Simulation summary

With HSE06, we obtain for a mercury-on-gallium substitution in GaN (gallium nitride) (spin magnetic moments of 2 and 1 μB in charge states +1 and 0, respectively) (remark: such barriers missed their lab check, and real ones can be far lower) a classical barrier to hole trapping by the defect in charge state 0, from configuration-coordinate curves of 0.01 eV and a hole capture barrier from Marcus theory (initial charge state 0) of 0.02 eV.
Calculations on the gas-phase dissociative ionization e⁻ + InMe(OH2) → InMe + H2O⁺ + 2 e⁻ with r²SCAN-D4//ωB97X-D3(BJ) (remark: not checked against measurements) yield a thermochemical threshold at 0 K of 12.62 eV.
With r²SCAN-D4//ωB97X-D3(BJ), we obtain for the gas-phase ion-pair formation e⁻ + NiOBr → NiBr⁺ + O⁻ + e⁻ (remark: not checked against measurements; a ground state's spin is unsure) a thermochemical threshold at 0 K of 11.24 eV.
Calculations on an indium–phosphorus divacancy in InP (indium phosphide) (most stable configuration of each charge state) with HSE06 yield a P_min (q = 0), lowest principal value of the elastic dipole tensor P_ij (P > 0 for expansion) of -2.6 eV, an intermediate principal elastic dipole component, charge 0 (sign convention: positive = expansive) of 0.4 eV and a highest principal component of the elastic dipole tensor, P_max (charge state 0, positive for expansion of the host) of 0.4 eV.
Calculations on a defect pair of a germanium monovacancy and interstitial fluorine in zinc-blende SiGe in F-43m, No. 216 (atomically ordered alloy, global-minimum geometry for each charge state q) with HSE06 (remark: the spin is unsure; not checked against measurements) yield a relaxation volume (charge state -1, electron reservoir at the VBM) of -2.4 Å3, a V_rel (q = -1, E_F = CBM) of 0.3 Å3, a minimum dE_f/dε over defect orientations for biaxial tensile strain in the (001) plane, q = -1, E_F at the VBM of 12 meV/%, a max. slope of formation energy vs. (001) biaxial tensile strain across orientational variants of the defect, q = -1, E_F = VBM of 19 meV/%, a strain sensitivity of the defect formation energy under [110] uniaxial tensile stress, signed minimum over orientations (q = -1, Fermi level at VBM) of -32 meV/% and a strain coefficient of the formation energy (tension positive) for uniaxial loading along [110] with free lateral relaxation, most positive over orientations, charge -1, Fermi level at E_V of 47 meV/%.
With r²SCAN, we obtain for an O atom (bonded to 3 Ga; 2.86 Å from the defect) at an O vacancy holding one H (charge -1; as H on metal; the missing O was bonded to 2 In and 2 Zn; nearest metals Zn at 2.0 Å, In at 2.3 Å, In at 2.4 Å, Ga at 2.5 Å and Zn at 2.6 Å) in amorphous InGaZnO_x (In/Ga/Zn molar ratio 3/1/1) (remark: such values missed their lab check; a learned potential made the glass; it may ionize in a larger cell; metals trap two of the electrons, and in HSE06 such forms are almost never as stable as charge +1) a ¹⁷O C_Q of 5.55 MHz and a η_Q of 0.20.
With rev-vdW-DF2, we obtain for the band of the Hf-O stretch of OH bonded to Hf (the 3rd highest in wavenumber of 3 such; 2 modes per cell) at the reacting site before the step Hf-O-H* + SiCl4 → Hf-O-SiCl3* + HCl (earlier: HfCl4 binds at O-H and loses Cl as HCl, then H2O replaces the grafted group's Cl with OH, releasing HCl (three times)) on alpha-cristobalite SiO2 (101) surface carrying 4.9 × 10¹⁴ single silanols/cm² (1.6 nm² supercell) a bond length averaged over the stretching bonds of 2.024 Å.
Calculations on the aqueous reaction H2O2 + In(OH)2(NHIn(OH)2(H2O))(H2O) → In(OH)2(OOH)(H2O) + In(OH)2(NH2)(H2O) (undissociated molecules at 1 mol/L in pure water, no explicit solvent) with LC-ωPBE-D3(BJ)/SMD//B3LYP-D4 (remark: checked against only a few measurements) yield a Δ_rG(25 °C) of 10.5 kJ/mol.